Simulation summary

| formula | space group | system | functional | remark | conduction-band effective mass [m_e] |
|---|---|---|---|---|---|
| H1 Li1 O6 V2 | R3, No. 146 | - | PBE | - | 2.32 |
| Ge2 O3 | Cmcm, No. 63 | - | r²SCAN+rVV10 | - | 0.81 |
| Al3 As2 Ga2 P3 | Imm2, No. 44 | - | PBE | doubtful | 0.38 |
| Al4 As1 P1 Sb2 | Ama2, No. 40 | - | LDA | doubtful | 0.30 |
| GeSn3O8 | Immm | - | WC | doubtful: the gap is so narrow that the bands may be inverted | 0.14 |
| In1 N2 Y1 | R3̄m, No. 166 | - | PBEsol | - | 0.18 |
| ordered Mg₀.₃₇₅Cd₀.₆₂₅O | Pm, No. 6 | - | WC | doubtful: the gap is so narrow that the bands may be inverted | 0.12 |
| Al1 O3 Y1 | I4/mcm, No. 140 | - | TPSS | - | 0.61 |
| Al6 As2 P1 Sb3 | Pm, No. 6 | - | PBE | - | 0.18 |
| S1 Se1 W1 | P6̄m2, No. 187 | biaxial ε∥ = -3%, (0001) plane | LDA+SOC | - | 0.40 |
| ordered Mg₀.₂₅Zn₀.₇₅O | P3m1, No. 156 | biaxial ε∥ = -1.5%, (101̄0) plane | vdW-DF-C09 | - | 0.20 |
| ordered FeGa₁.₅Al₁.₅ | P2/m, No. 10 | biaxial ε∥ = +0.5%, (001) plane | PBE | doubtful: the k-points may have missed a band edge, or a crossing of bands | 1.06 |